Crystal, System, Method, Remark, Result
the aqueous cleavage of the Si-N bond of Si(NHSiH3)F2-NHSiH3 (a cluster model of silicon nitride) by HF2⁻, "3 further explicit waters, etchant at 1 mol/L, associative path", r2SCAN-D4/SMD//B3LYP-D4, this method missed its lab check, Gibbs free energy of the third intermediate (adduct) relative to the separated reactants at 25 °C -5.5 kJ mol⁻¹
the aqueous cleavage of the Si-O bond of SiF3-OSn(OH)3 (a cluster model of a silicate of Sn) by H3PO4, "3 further explicit waters, etchant at 1 mol/L, associative path", LC-ωPBE-D3(BJ)/SMD//B3LYP-D4, "this method missed its lab check; includes the metal's uptake of water; the metal may hold too few waters; forms with a further bridge, which can be much lower, were left out", "Gibbs free energy of the third intermediate (adduct) relative to the separated reactants at 25 °C -45.5 kJ mol⁻¹; free energy of the adduct INT4 relative to the isolated reactants at 25 °C -41.2 kJ mol⁻¹; Gibbs free energy at 25 °C of the fifth transition structure (breaking Si–O bond) referenced to the infinitely separated reactants -15.5 kJ mol⁻¹; G_rel of the product complex (25 °C, reference: infinitely separated reactants) -38.2 kJ mol⁻¹"
"Si nitride Si-N scission by H3PO4 (SiF3-NHSiH3 cluster, aqueous phase)", "6 further explicit waters, etchant at 1 mol/L, associative path", ωB97M-V/SMD//B3LYP-D4, this method missed its lab check, "Gibbs free energy of the third intermediate (adduct) relative to the separated reactants at 25 °C -34.2 kJ mol⁻¹; ΔG(isolated reactants → H-transfer TS4) at 25 °C -23.3 kJ mol⁻¹; free energy of the adduct INT4 relative to the isolated reactants at 25 °C -29.9 kJ mol⁻¹; Gibbs free energy at 25 °C of the fifth transition structure (breaking Si–N bond) referenced to the infinitely separated reactants 9.8 kJ mol⁻¹; G_rel of the product complex (25 °C, reference: infinitely separated reactants) -44.7 kJ mol⁻¹"
Si–O bond cleavage in SiF3-OSi(OH)3 (a cluster model of SiO2) by HF2⁻ in aqueous solution, "1 further explicit water, etchant at 1 mol/L, associative path", r2SCAN-D4/SMD//B3LYP-D4, "this method missed its lab check; with so few waters the separated reactants lie too high, so the etchant seems too reactive", "Gibbs free energy of the third intermediate (adduct) relative to the separated reactants at 25 °C -47.2 kJ mol⁻¹; G(TS4) − G(separated reactants) for Si-O cleavage at 25 °C -32.7 kJ mol⁻¹; G_rel of the product complex (25 °C, reference: infinitely separated reactants) -52.2 kJ mol⁻¹"